Simulation summary

| Crystal | Theory | Remark | Activation barrier from the adsorbed reactant [eV] |
|---|---|---|---|
| MoO₂(NH₃)Cl₂* decomposition to MoO₂(NH₃)Cl* + Cl* over Mo/N-terminated β-Mo₂N(001) | rev-vdW-DF2 | this method missed its lab check | 0.38 |